Calculated properties

crystal, symmetry, functional, remark, "energy of mixing ΔE_mix (reference states: LiF and LiCl, both in space group Fm-3m) [meV/atom]"
Li4ClF3, Pm-3m, DFT-LDA, doubtful: the cell and its end members may not have kept one structure, 173.3